Computed values

According to PBEsol, ordered Ge0.25Si0.75O2 (#12) (uniaxial strain ∥ [001]: -1%) has a largest Ge–ligand distance in the first coordination shell of 1.896 Å and a ⟨ε⊥⟩ of 0.314 %.